Calculated properties

formula; symmetry; method; remark; energy relative to the composition-weighted average of MgScRhPt and MgTiRhPt in their P-42m forms [meV/atom]
Mg2ScTiRh2Pt2; P-42m; PET-OMAD-S (machine-learned potential); doubtful: the cell and its end members may not have kept one structure; 8.208